Calculated properties

Calculations on rhodium diphosphide in Pnnm with DFT (r2SCAN) yield a crystallographic density Dx of 5.98 g/cm^3, a ΔE vs. competing phases of 62 meV per atom, a cohesive energy Ec of 4.75 eV atom⁻¹ and a density of states at the Fermi energy of 0.29 per eV per atom. In experiments on RhP2 (arsenopyrite, P21/c), the density is 6.053 g/cm³ (298 K). With DFT (r2SCAN), we obtain for LiO4RhSi in P4122 a crystallographic density Dx of 5.00 g/cm^3, a ΔE vs. competing phases of 24 meV per atom and a cohesive energy Ec of 5.41 eV atom⁻¹.